Computed values

bond scission of adsorbed COOH that gives CO2* and H* on ruthenium (10-11) | r²SCAN+rVV10//rev-vdW-DF2 (remark: the same calculation in rev-vdW-DF2 missed its lab check) | E_TS − E_IS, with the adsorbed reactant as initial state 0.89 eV
the gas-phase reaction MoCl5 + Si(OH)2(OSiH3)2 → Mo(OSi(OH)(OSiH3)2)Cl4 + HCl, second reactant: a molecular model of a geminal silanol; surface modeled: silica | PBE0-D3(BJ)//ωB97X-D3(BJ) (remark: not checked against measurements) | ΔH‡ (298 K, doublet path, vs. separated reactants) -10.7 kJ/mol
a free-standing (111) film of 5 cation layers cut from polar orthorhombic (Pca21) ZrO2, polar axis c, bare | r²SCAN+rVV10 (remark: not checked against measurements; includes the effect of the field from its faces' net charge) | excess stress per surface in the direction of the 7.17 Å cell edge (positive values tensile) 2.86 N/m | excess stress per surface transverse to the 7.17 Å cell edge (positive values tensile) 2.65 N/m | unsigned excess shear stress τ per film face along the cell's 7.17 Å side 0.42 N/m
S–V pair (neutral atoms, isolated), lowest electronic state found, unrestricted calculation | scalar-relativistic ωB97M-V (remark: unlike r2SCAN's) | number of unpaired electrons (n_α − n_β) at r = 0.2 Å 1 | number of unpaired electrons (n_α − n_β) at r = 1 Å 3 | number of unpaired electrons (n_α − n_β) at r = 1.1 Å 3 | number of unpaired electrons (n_α − n_β) at r = 1.3 Å 1 | number of unpaired electrons (n_α − n_β) at r = 1.4 Å 1 | number of unpaired electrons (n_α − n_β) at r = 1.5 Å 1